Calculated properties

Task: estimate the LDA result for CoSi2-contacted silicon with a type-B interface and 1/3 P occupancy of plane 2 at a doping level of 3×10²⁰/cm³.
Answer: electron barrier 0.133 eV, work of separation 3.14 J/m², Fermi level's depth in the slab's own bands 0.00 eV and log10 of the n-type contact resistivity -9.30 Ω cm²